| Crystal | Space group | Functional | Remark | Energy of mixing from IrPt2NiAl4 and IrAg2NiAl4 in the I4mm structure [meV/atom] |
|---|---|---|---|---|
| IrAgPtNiAl4 | Amm2, No. 38 | SCAN+rVV10 | doubtful: it includes the strain energy of another functional's geometry | 10.90 |